Task: estimate the r²SCAN result for InAl(BO3)2 (R32, #155).
Answer: mean atomic volume 9 A^3/atom

Task: estimate the r²SCAN result for Ni(C4H6N8)(N3)2 (P-1, #2).
Answer: density 2.00 g cm⁻³, energy relative to competing phases 370 meV per atom and cohesive energy of the solid 4.40 eV/atom